compound; system; method; remark; thermochemical threshold E_th(0 K) [eV]
gas-phase dissociative electron attachment e⁻ + Ru(OMe)3 → Ru(OMe)2⁻ + OCH3; -; r2SCAN-D4//ωB97X-D3(BJ); not checked against measurements; 1.54
gas-phase dissociative ionization e⁻ + Ir(MeCp)(C2H4) → Ir(MeCp) + C2H4⁺ + 2 e⁻; -; B2GP-PLYP-D3(BJ)//ωB97X-D3(BJ); not checked against measurements; 13.53
dissociative ionization of gaseous ZnCl(O₂CH) to ZnCl⁺ + O₂CH + 2e⁻ by electron impact; -; PBE0-D3(BJ)//ωB97X-D3(BJ); not checked against measurements; 13.17
gas-phase ion-pair formation e⁻ + NEt2 → CH3CHNCH2CH3⁺ + H⁻ + e⁻; parent molecule: diethylaminyl radical; ωB97M-V//ωB97X-D3(BJ); not checked against measurements; 9.05
gas-phase dissociative ionization e⁻ + CH2CHO → CH2=C=O⁺ + H + 2 e⁻; parent molecule: vinoxy radical; PBE0-D3(BJ)//ωB97X-D3(BJ); not checked against measurements; 11.08
electron-induced heterolytic cleavage RhF₂Cl → RhFCl⁺ + F⁻ in the gas phase; -; PBE0-D3(BJ)//ωB97X-D3(BJ); "not checked against measurements; a ground state's spin is unsure"; 10.09
dissociative attachment process e + ZrF₂(OH)₂ → F⁻ + ZrF(OH)₂ in the gas phase; -; ωB97M-V//ωB97X-D3(BJ); not checked against measurements; 3.37
gas-phase EI fragmentation TaOCl₃ + e⁻ → [TaOCl₂]⁺ + Cl + 2e⁻; -; PBE0-D3(BJ)//ωB97X-D3(BJ); not checked against measurements; 13.50
gas-phase dissociative ionization e⁻ + SnH2(OMe2) → SnH(OMe2) + H⁺ + 2 e⁻; -; r2SCAN-D4//ωB97X-D3(BJ); not checked against measurements; 16.29
gas-phase dissociative ionization e⁻ + Ru(C2Me2)(CO)4 → Ru(CO)4 + MeC≡CMe⁺ + 2 e⁻; C2Me2: 2-butyne; B2GP-PLYP-D3(BJ)//ωB97X-D3(BJ); not checked against measurements; 10.48
the gas-phase ion-pair formation e⁻ + Si(OH)2(OMe)2 → Si(OH)(OMe)2⁺ + OH⁻ + e⁻; -; ωB97M-V//ωB97X-D3(BJ); not checked against measurements; 10.37
dissociative attachment process e + CClI₂ → Cl⁻ + CI₂ in the gas phase; -; PBE0-D3(BJ)//ωB97X-D3(BJ); not checked against measurements; -0.23
gas-phase dissociative electron attachment e⁻ + MoO2Cl(NMe2) → MoO2(NMe2) + Cl⁻; -; B2GP-PLYP-D3(BJ)//ωB97X-D3(BJ); not checked against measurements; 1.00
gas-phase dissociative electron attachment e⁻ + Ni(vtms)(CO)2 → Ni(CO)2⁻ + SiMe3(vinyl); vtms: vinyltrimethylsilane; ωB97M-V//ωB97X-D3(BJ); "not checked against measurements; the double hybrid and the other functionals disagree"; 1.01
the gas-phase dissociative electron attachment e⁻ + WO2Me → WO2⁻ + CH3; -; PBE0-D3(BJ)//ωB97X-D3(BJ); not checked against measurements; 1.34
gas-phase ion-pair formation e⁻ + Ir(iPr-amd)(CO) → Ir(CO)⁻ + iPr-amd⁺ (rearranged) + e⁻; iPr-amd: N,N'-diisopropylacetamidinato; ωB97M-V//ωB97X-D3(BJ); not checked against measurements; 8.22
gas-phase dissociative ionization e⁻ + WOCl4(PMe3) → WOCl4⁺ + PMe3 + 2 e⁻; -; r2SCAN-D4//ωB97X-D3(BJ); not checked against measurements; 11.24
the gas-phase ion-pair formation e⁻ + HfF2(NMe2)2 → HfF(NMe2)2⁺ + F⁻ + e⁻; -; ωB97M-V//ωB97X-D3(BJ); not checked against measurements; 9.63
electron-attachment-induced fragmentation of vapor-phase CoF(OH) into Co(OH)⁻ and neutral F; -; B2GP-PLYP-D3(BJ)//ωB97X-D3(BJ); "not checked against measurements; an electronic state is unsure"; 4.27
gas-phase CO⁺ formation via e⁻ + Fe(CO)₃(OH₂) → Fe(CO)₂(OH₂) + CO⁺ + 2e⁻; -; B2GP-PLYP-D3(BJ)//ωB97X-D3(BJ); "not checked against measurements; spin-contaminated"; 15.87
the gas-phase ion-pair formation e⁻ + CFClBr → CClBr⁺ + F⁻ + e⁻; -; PBE0-D3(BJ)//ωB97X-D3(BJ); not checked against measurements; 9.92
gas-phase dissociative ionization e⁻ + SiF4(py) → SiF3(py) + F⁺ + 2 e⁻; py: pyridine; B2GP-PLYP-D3(BJ)//ωB97X-D3(BJ); not checked against measurements; 23.14
gas-phase dissociative electron attachment e⁻ + V(iPr)Cl3 → VCl3 + iPr⁻; -; ωB97M-V//ωB97X-D3(BJ); not checked against measurements; 1.83
gas-phase dissociative electron attachment e⁻ + TiMe4 → TiMe3 + CH3⁻; -; CCSD(T)//ωB97X-D3(BJ); not checked against measurements; 2.73